(110) tetragonal AgGaS2 surface, film thickness 4.0 Å by PET-OMAD-S (machine-learned potential) -> γ_surf 0.36 J/m^2